Calculated properties

r2SCAN+rVV10 gives an InP(110) [F4̄3m]/BaTiF₆(011̄2) [R3̄m] junction a work of separation of 0.374 J m⁻², a closest atomic contact across the interface of 2.27 Å and an interfacial dipole of 0.617 eV.

r2SCAN+rVV10 predicts that a Pt(100) [Fm3̄m]/Ru₄Si₃(001) [Pnma] junction has a work of separation of 4.51 J m⁻², a closest atomic contact across the interface of 2.22 Å and a contact potential difference of 1.22 eV.

r2SCAN+rVV10 predicts that a HfO₂(110) [Pca2₁]/BeSe(110) [F4̄3m] junction has a work of separation of 1.70 J m⁻², a closest atomic contact across the interface of 1.61 Å and an interfacial dipole of -3.25 eV.

r2SCAN+rVV10 gives a W(111) [Pm3̄n]/Co₂B(110) [I4/mcm] junction a work of separation of 6.53 J m⁻², a closest atomic contact across the interface of 2.36 Å and a contact potential difference of -0.322 eV.

r2SCAN+rVV10 gives I41/amd Sn(110) on Pnma ZrGe(010) a work of separation of 1.70 J m⁻², a closest atomic contact across the interface of 2.62 Å and a contact potential difference of 0.970 eV.

r2SCAN+rVV10 gives a Hf₂S(0001) [P6₃/mmc]/ZnPdF₆(0001) [R3̄] junction (remark: this method failed a lab check: work of separation) a work of separation of 0.396 J m⁻².

r2SCAN+rVV10 predicts that a NbN(100) [Fm3̄m]/BN(0001) [P6₃/mmc] junction, coincidence cell 2 (remark: this method failed a lab check: work of separation) has a work of separation of 0.530 J m⁻².

r2SCAN+rVV10 gives R-3m Ti5Al2C3(0001) on Fm-3m Co2FeAl(111) a work of separation of 4.53 J m⁻², a closest atomic contact across the interface of 2.34 Å and a contact potential difference of 0.323 eV.